Simulation summary

optB88-vdW//rev-vdW-DF2 run on HCl(ads) on Ni2Al3(10-11) with Al termination (remark: the same calculation in rev-vdW-DF2 missed its lab check; some starts fell apart, so it may be short-lived) finished: adsorption energy E_ads (negative = bound) = -0.29 eV
optB88-vdW//rev-vdW-DF2 run on RuOF4 adsorbed on Ru(0001) with an H precoverage of 11.8 nm⁻², lateral cell area: 1.02 nm² (remark: the same calculation in rev-vdW-DF2 missed its lab check on clean surfaces) finished: adsorption energy E_ads (negative = bound) = -3.12 eV, weakening of adsorption relative to the clean surface (positive if weaker) = 1.57 eV
r²SCAN+rVV10//rev-vdW-DF2 run on Rh(EtCp)(chd) adsorbed on Rh(111) precovered with 7.6 O per nm², 1.57 nm² cell, chd: 1,3-cyclohexadiene (remark: the same calculation in rev-vdW-DF2 missed its lab check on clean surfaces; the energy of spin polarization is rev-vdW-DF2's; the layer rearranges into a lower form than its reference; includes a transfer of charge that depends on the cell, and is probably overstated; the layer has a lower arrangement that the search missed; the search may have missed a lower arrangement of the layer; the slab's lower magnetic state isn't used) finished: adsorption energy E_ads (negative = bound) = -1.42 eV
optB88-vdW//rev-vdW-DF2 run on cyclo[C(CH3)CH2CH2CH2CH]* on Si-terminated HfSi(210) (b < c < a setting) (remark: the same calculation in rev-vdW-DF2 missed its lab check) finished: adsorption energy E_ads (negative = bound) = -1.01 eV, energy of formation from CH4(g) and H2(g) = 4.23 eV
r²SCAN+rVV10//rev-vdW-DF2 run on Ni(iPr-amd)2 adsorbed on Al/Ni-terminated NiAl(110) precovered with 4.9 C2H5 per nm², 1.64 nm² cell, iPr-amd: N,N'-diisopropylacetamidinate (remark: the same calculation in rev-vdW-DF2 missed its lab check on clean surfaces) finished: adsorption energy E_ads (negative = bound) = -1.00 eV
RPBE-D3//r²SCAN+rVV10 run on EtOH adsorbed on GaN(0001), with H on three in four of the top Ga atoms, coverage 0.95 per nm², intact (remark: not checked against measurements; the slab has an unscreened polarization field) finished: adsorption energy (negative if bound) = -1.29 eV
RPBE//rev-vdW-DF2 run on BF3 adsorbed on the Ir (100) facet (remark: the same calculation in rev-vdW-DF2 missed its lab check) finished: adsorption energy E_ads (negative = bound) = 0.09 eV, energy of formation from HF(g), BH3(g) and H2(g) = -3.71 eV
rev-vdW-DF2//r²SCAN+rVV10 run on RuO4 on suspended monolayer hexagonal BN, not dissociated, surface concentration 0.74E14 cm-2 (remark: not checked against measurements) finished: adsorption energy (negative if bound) = -0.29 eV
HSE06-D3//r²SCAN+rVV10 run on CH4 on Ge(100)-(2×1) where every dimer carries one SH on one atom and one H on the other, the SH always on the same side of the row, not dissociated, surface concentration 0.78E14 cm-2 (remark: not checked against measurements) finished: adsorption energy (negative if bound) = -0.17 eV
optB88-vdW//rev-vdW-DF2 run on O2* on Al/Cu-terminated η2-CuAl(001), Miller indices in the b < c < a setting (remark: the same calculation in rev-vdW-DF2 missed its lab check; some starts fell apart, so it may be short-lived) finished: adsorption energy E_ads (negative = bound) = -3.67 eV, energy of formation from H2O(g) and H2(g) = 1.10 eV
HSE06-D3//r²SCAN+rVV10 run on SiMe3(NMe2) adsorbed on hydroxylated tetragonal SrTiO3(001), SrO-ended, with 3.3 OH that bridge two Sr and 3.3 lattice OH per nm², not dissociated, surface concentration 0.83E14 cm-2 (remark: not checked against measurements; the real surface's reconstruction is left out; the surface is metastable, as it has a lower form; a bond of the surface opens) finished: adsorption energy (negative if bound) = -1.06 eV
r²SCAN+rVV10//rev-vdW-DF2 run on SiH2Cl2 adsorbed on Si-terminated CoSi2(111) precovered with 3.6 CO per nm², 1.12 nm² cell (remark: the same calculation in rev-vdW-DF2 missed its lab check on clean surfaces) finished: adsorption energy E_ads (negative = bound) = -0.46 eV, weakening of adsorption relative to the clean surface (positive if weaker) = -0.10 eV
rev-vdW-DF2 run on SiH2I2 adsorbate on Ni/Si-terminated NiSi(111) with a preadsorbed dmap density of 1.9 nm⁻², 1.54 nm² cell, dmap: 1-dimethylamino-2-propoxide (remark: this method missed its lab check on clean surfaces; the layer has a lower arrangement that the search missed) finished: adsorption energy E_ads (negative = bound) = -0.87 eV
RPBE//rev-vdW-DF2 run on SiH3CH3 adsorbed on Si-terminated IrSi(011) (axes b < a < c) with 8.9 Cl per nm² adsorbed beforehand, lateral cell area: 1.57 nm² (remark: the same calculation in rev-vdW-DF2 missed its lab check on clean surfaces) finished: adsorption energy E_ads (negative = bound) = 0.14 eV
RPBE//rev-vdW-DF2 run on MoCl4 adsorbed on Mo(110) with an Al precoverage of 14.3 nm⁻², lateral cell area: 1.12 nm² (remark: the same calculation in rev-vdW-DF2 missed its lab check on clean surfaces; it may split as it lands) finished: adsorption energy E_ads (negative = bound) = -1.97 eV
RPBE//rev-vdW-DF2 run on Co(acac)3 adsorbed on Co/Si-terminated CoSi(100) precovered with 2.6 CH3 per nm², 1.56 nm² cell, acac: acetylacetonate (remark: the same calculation in rev-vdW-DF2 missed its lab check on clean surfaces) finished: adsorption energy E_ads (negative = bound) = 1.42 eV, weakening of adsorption relative to the clean surface (positive if weaker) = 0.62 eV
r²SCAN+rVV10//rev-vdW-DF2 run on AlH3(N(CH3)3) adsorbed on Al/Co-terminated CoAl(110) precovered with 3.3 CH2CHCH2 per nm², 0.91 nm² cell (remark: the same calculation in rev-vdW-DF2 missed its lab check on clean surfaces; the slab's lower magnetic state isn't used) finished: adsorption energy E_ads (negative = bound) = -3.32 eV
optB88-vdW//rev-vdW-DF2 run on AlCl3 on Al/Sc-terminated Al3Sc(111) with 4.3 preadsorbed N(CH3)2 per nm², lateral cell area: 1.16 nm² (remark: the same calculation in rev-vdW-DF2 missed its lab check on clean surfaces; the layer rearranges into a higher form than its reference, and a lower one may exist) finished: adsorption energy E_ads (negative = bound) = -1.43 eV
HSE06-D3//r²SCAN+rVV10 run on AlMe2(OiPr) adsorbed on amorphous Al2O3 with 7.2 F per nm², not dissociated, surface concentration 0.90E14 cm-2 (remark: not checked against measurements; one small patch, and a learned potential made the glass; counts from the monomer, though the vapour can be largely dimers; the surface is metastable, as it has a lower form; a bond of the surface opens) finished: adsorption energy (negative if bound) = -2.81 eV
vdW-DF2 run on HCOOH on bare TiN(111) (Ti termination), not dissociated, surface concentration 1.08E14 cm-2 (remark: the same calculation in r2SCAN+rVV10 missed its lab check; the program warned about an electronic state; may include a change of the slab's magnetic state; at best metastable, as a reacted form is lower in r2SCAN+rVV10) finished: adsorption energy (negative if bound) = -2.77 eV
RPBE-D3//r²SCAN+rVV10 run on Si2H6 + clean bixbyite In2O3(111) system, not dissociated, surface concentration 0.56E14 cm-2 (remark: not checked against measurements; at best metastable, as a reacted form is lower in r2SCAN+rVV10) finished: adsorption energy (negative if bound) = -0.49 eV
r²SCAN+rVV10//rev-vdW-DF2 run on HfBr4 adsorbed on HfN(100) exposing both Hf and N atoms (remark: the same calculation in rev-vdW-DF2 missed its lab check) finished: adsorption energy E_ads (negative = bound) = -5.15 eV, formation energy E_f with respect to solid hafnium and gaseous HBr and H2 = -11.01 eV
optB88-vdW//rev-vdW-DF2 run on AlH(CH3)2 adsorbed on Al-terminated Al3Ti(110) precovered with 6.4 I per nm², 1.4 nm² cell (remark: the same calculation in rev-vdW-DF2 missed its lab check on clean surfaces; the surface itself rearranges; the layer rearranges into a lower form than its reference; an adsorbed state may be short-lived; the layer has a lower arrangement that the search missed) finished: adsorption energy E_ads (negative = bound) = -1.05 eV
RPBE//rev-vdW-DF2 run on Al(acac)(CH3)2 adsorbed on Al/Ru-terminated RuAl(110), acac: acetylacetonate (remark: the same calculation in rev-vdW-DF2 missed its lab check) finished: adsorption energy E_ads (negative = bound) = 0.05 eV, formation energy taking Al(s), CH4(g), H2O(g) and H2(g) as the reference states = 5.84 eV